Simulation summary

[HSE06] Sn2LiCl5 (space group P1, triclinic): lowest zone-centre optic mode frequency (negative when imaginary) = 40.99 cm^-1
[rev-vdW-DF2] InHf5 (space group P4/mmm, tetragonal): D(E) averaged from about 0.2 eV below to about 0.2 eV above EF = 1.175 states/eV per atom